At the r2SCAN level, Al3PtPd2Zr3 (P-62m) shows a shear modulus of 64.2 GPa, a Young's modulus of 169 GPa, a Poisson ratio of 0.32, a density of 7.93 g/cm³, a hydrostatic bulk modulus of 152 GPa and a universal anisotropy index of 0.86. At the r2SCAN+U level, HfNiSr2O6 (Fm-3m) shows a shear modulus of 114 GPa, a Young's modulus of 282 GPa, a Poisson ratio of 0.24, a density of 7.06 g/cm³, a hydrostatic bulk modulus of 180 GPa and a universal anisotropy index of 0.12. At the r2SCAN level, IrMg3La (P21/m) shows a shear modulus of 20.1 GPa, a Young's modulus of 53.4 GPa, a Poisson ratio of 0.33, a density of 5.75 g/cm³, a hydrostatic bulk modulus of 51.4 GPa and a universal anisotropy index of 2.2. At the r2SCAN+U level, Fe4P3O12 (Cc) shows a shear modulus of 45.2 GPa, a Young's modulus of 121 GPa, a Poisson ratio of 0.34, a density of 3.75 g/cm³, a hydrostatic bulk modulus of 121 GPa and a universal anisotropy index of 0.39. At the r2SCAN level, MgSnN2 (I-42d) shows a shear modulus of 64.6 GPa, a Young's modulus of 167 GPa, a Poisson ratio of 0.29, a density of 5.09 g/cm³, a hydrostatic bulk modulus of 133 GPa and a universal anisotropy index of 1.6. According to r2SCAN, Na3B7O12 (P-1) has a shear modulus of 28.0 GPa, a Young's modulus of 68.2 GPa, a Poisson ratio of 0.22, a density of 2.40 g/cm³, a hydrostatic bulk modulus of 30.3 GPa and a universal anisotropy index of 3.5. Measurements on (Na2O)0.30(B2O3)0.70 (alloy, amorphous) find a density of 2.34 g/cm³ (annealed glass, batch composition, Archimedes in kerosene). At the r2SCAN+U level, TaCoCa2O6 (P21/m) shows a shear modulus of 90.1 GPa, a Young's modulus of 230 GPa, a Poisson ratio of 0.28, a density of 5.95 g/cm³, a hydrostatic bulk modulus of 171 GPa and a universal anisotropy index of 0.10. According to r2SCAN, Zn4Sr2Ge3Si (P-4m2) has a shear modulus of 37.0 GPa, a Young's modulus of 93.8 GPa, a Poisson ratio of 0.27, a density of 5.70 g/cm³, a hydrostatic bulk modulus of 66.9 GPa and a universal anisotropy index of 0.15.